Calculated properties

Crystal	Space group	Theory	Remark	Result
Cd$_{2}$SnS$_{3}$	I4/mmm, tetragonal	LDA	doubtful	density of states N(E) averaged over approximately E$_{F}$ ± 0.2 eV 0.134 states/eV per atom
LuS$_{2}$	P4/nmm, tetragonal	r²SCAN	-	density of states N(E) averaged over approximately E$_{F}$ ± 0.2 eV 0.127 states/eV per atom
CsCl-type PdTi	-	PBE	-	density of states N(E) averaged over approximately E$_{F}$ ± 0.2 eV 1.562 states/eV per atom; average band velocity magnitude at E$_{F}$ 3.550 10⁵ m/s
cubic VN	-	r²SCAN	-	density of states N(E) averaged over approximately E$_{F}$ ± 0.2 eV 0.806 states/eV per atom; average band velocity magnitude at E$_{F}$ 4.421 10⁵ m/s